Computed values

amorphous WO3 with 4.1 OH/nm² (model of the native oxide on W), Hf(NO3)4 adsorbed, 1.46 nm² cell by transition-state theory on optB88-vdW//r2SCAN+rVV10 (remark: not checked against measurements; one patch of a glass that a learned potential made) -> Arrhenius E_des for intact molecular desorption at 250 °C 1.43 eV, log10 of the first-order rate constant for molecular desorption in s⁻¹ at 150 °C 2.5, log10 of the first-order rate constant for molecular desorption in s⁻¹ at 250 °C 5.8, log10 of the first-order rate constant for molecular desorption in s⁻¹ at 350 °C 8.0, log10 of the first-order rate constant for molecular desorption in s⁻¹ at 450 °C 9.6
addition reaction VOCl3 + NH3 → V(NH2)(OH)Cl3 in the gas phase by ωB97X-D3(BJ) -> d(H–N) of the broken bond in the product 3.20 Å, Mayer bond order between the formerly bonded H and N atoms in the product 0.00, newly formed V–N bond distance in the product 1.78 Å, Mayer bond order of the new V-N bond in the product 1.43, newly formed H–O bond distance in the product 0.97 Å, Mayer bond order of the new H-O bond in the product 0.91
silicon (100) surface, 2×1 dimer reconstruction, with one hydrogen atom on each dimer atom, reaction Si-H* + BuSH → Si-SBu* + H2 (BuSH = butanethiol), 1.18 nm² cell, gas at 10 Pa by transition-state theory on HSE06-D3(BJ)//r2SCAN+rVV10 (remark: r2SCAN+rVV10 missed its lab check on sticking probabilities; with estimated vibrations) -> log10 of the first-order rate constant for reaction of the adsorbed species, in s⁻¹, at 250 °C -3.6
perovskite (SrTiO3)_8 containing 4 substitutional Ca at Sr positions, one quasi-random cell, (001) film at +2% biaxial strain, space group Pm, pseudocubic axes a ≤ b by GGA-PBEsol (remark: not checked against measurements; the perovskite cell's tilts and polarity may come from its cation order; for one orientation of the dopants; omits the quantum motion that keeps real SrTiO3 non-polar; includes local shifts around the defects) -> average polar shift of Ti in the a direction 0.179 Å, average polar displacement of Ti along b 0.113 Å, average polar displacement of Ti along c 0.000 Å
Co-doped tetragonal (P42/nmc) Hf0.5Zr0.5O2 with Co on 9.38% of cation sites and compensating vacancies on 4.69% of O sites, stress-free, one quasi-random Zr15Hf14Co3O61 cell by r2SCAN+rVV10 (remark: this method missed its lab check) -> total energy difference with respect to the polar Pca2_1 polymorph -23.3 meV per formula unit
the reaction CH3CH2CH2* → CH3CH2CH* + H* on Si-terminated hexagonal MoSi2(10-11) by rev-vdW-DF2 (remark: not checked against measurements) -> ΔE of reaction with adsorbates at infinite separation -0.10 eV
3L MoSe2 (AbA/BcB/AbA), sites lettered from the bottom, anions in capitals, doped by two symmetric gates, carriers at 300 K, atoms held fixed by r2SCAN+rVV10 (remark: not checked against measurements; rough if the carriers fill a light pocket) -> height of the Fermi level above the top of the valence band at 3×10¹³ holes per square centimeter -67 meV, height of the Fermi level above the top of the valence band at 1×10¹³ holes per square centimeter -8 meV, height of the Fermi level above the top of the valence band at 0.3×10¹³ holes per square centimeter 31 meV, Fermi level (CBM set to zero) when doped with 0.3×10¹³ electrons per square centimetre -74 meV, Fermi level (CBM set to zero) when doped with 1×10¹³ electrons per square centimetre -42 meV, Fermi level (CBM set to zero) when doped with 3×10¹³ electrons per square centimetre -12 meV
HCl on hydroxylated m-ZrO2(-111) (2.3 terminal OH, 2.3 bridging OH, 2.3 H2O per nm²), coverage 0.75 per nm², intact by rev-vdW-DF2//r2SCAN+rVV10 (remark: not checked against measurements; at best metastable, as a reacted form is lower in r2SCAN+rVV10) -> ΔE_ads (negative means binding) -0.41 eV
amorphous HfO2 with 6.7 OH per nm², reaction O-H* + MoO2Cl2 → O-MoO2Cl* + HCl, 1.19 nm² cell by r2SCAN+rVV10 (remark: one patch of a glass that a learned potential made) -> Bader charge of the reacting O atom at the transition state -1.12 e, Bader charge of the reacting H atom at the transition state 0.52 e, Bader charge of the reacting Mo atom at the transition state 2.60 e, Bader charge of the reacting Cl atom at the transition state -0.62 e
amorphous phase of In-Ga-Zn-O with 4:1:1 cation stoichiometry, In atom (bonded to 5 O at 2.08 to 2.17 Å) (the lower in coupling of 2 such), defect-free, quenched sample 2 by LAK on r2SCAN geometries (remark: such values missed their lab check, which had only other elements; a learned potential made the glass; the sign means little, as η is near 1) -> nuclear quadrupole interaction constant C_Q(¹¹⁵In) 99 MHz
Hf0.5Zr0.5O2 with the monoclinic P21/c structure and 12.5% cationic substitution by Ti, clamped to the polar phase's (001) plane at 0% biaxial strain, in its own lowest orientation, one quasi-random Hf14Zr14Ti4O64 cell by r2SCAN+rVV10 -> average Bader charge per Ti atom 2.35 e, average Bader charge per Hf atom 2.72 e, average Bader charge per Zr atom 2.68 e, average Bader charge per O atom -1.33 e
Cl-adsorbed Ag(111) (θ = 1.2 Cl/nm², initially adsorbate-free surface), removal of one surface atom as AgCl(g), 0.86 nm² cell by RPBE//r2SCAN+rVV10 (remark: not checked against measurements; an upper bound) -> lowest removal energy found among the sites, with any ligands supplied by the surface 2.04 eV